compound	symmetry	system	theory	remark	result
LaPtAg	Pmma	-	r²SCAN	-	electric field gradient V_zz at Pt 30.7 ×10²¹ V/m²; electric field gradient asymmetry η at the platinum nucleus 0.55
cubic OSeZr	P2_13, No. 198	-	r²SCAN	-	electron-polaron mass m_pol 1.3 mₑ
trigonal CrO6OsRb	P312, No. 149	-	r²SCAN	-	electric field gradient V_zz at Os 8.84 ×10²¹ V/m²; electric field gradient asymmetry η at the osmium nucleus 0.32; Os quadrupolar coupling constant C_Q (absolute value) 184 MHz; highest zero-field quadrupole resonance frequency of the Os nuclei 93.4 MHz
tetragonal CMn2Ni4Zn2	I4/mmm, No. 139	-	r²SCAN with spin–orbit coupling	-	Mn orbital moment for magnetization along the c axis 0.016 μ_B; Ni orbital moment for magnetization along the c axis 0.024 μ_B; C orbital moment for magnetization along the c axis 0.007 μ_B; orbital contribution to the Mn magnetic moment with spins oriented along the a axis 0.012 μ_B
BaCaAuSi3	Fmmm	197Au Mössbauer spectrum	r²SCAN	-	gold quadrupole splitting Δ 4.34 mm/s; electric field gradient V_zz at Au 40.9 ×10²¹ V/m²; electric field gradient asymmetry η at the gold nucleus 0.08
tetragonal Ge4PtSr2Zn3	P-4m2, No. 115	-	r²SCAN	-	electric field gradient V_zz at Pt -1.51 ×10²¹ V/m²; electric field gradient asymmetry η at the platinum nucleus 0.00
orthorhombic Cd2MgSe3	Imm2, No. 44	-	r²SCAN+rVV10 and r²SCAN	-	polaron mass for holes 0.90 mₑ
Ca2IrGa2	C2/m	-	r²SCAN	-	electric field gradient V_zz at Ir 10.5 ×10²¹ V/m²; electric field gradient asymmetry η at the iridium nucleus 0.49; Ir quadrupolar coupling constant C_Q (absolute value) 207 MHz; highest zero-field quadrupole resonance frequency of the Ir nuclei 108 MHz
tetragonal BrCl6CuFr2	I4/mmm, No. 139	-	r²SCAN+rVV10 shifted to the HSE06 gap	-	optical constant n at 589 nm 1.38
Sr2FeIr	R3m	193Ir Mössbauer spectrum	r²SCAN+rVV10	-	iridium quadrupole splitting Δ -1.21 mm/s; electric field gradient V_zz at Ir -7.26 ×10²¹ V/m²; electric field gradient asymmetry η at the iridium nucleus 0.72
CrB-type CoY	-	-	r²SCAN with spin–orbit coupling	-	Y orbital magnetic moment (spin quantization axis along [1 −0.14 0]) -0.007 μ_B; Co orbital magnetic moment (spin quantization axis along [1 −0.14 0]) 0.062 μ_B; Y orbital moment for magnetization along the c axis -0.008 μ_B
amorphous Zr57Pd43	-	-	r²SCAN	a learned potential made the glass; the density missed its lab check	mean coordination by solid-angle shells 12.223; mean bond length by solid-angle shells 3.031 Å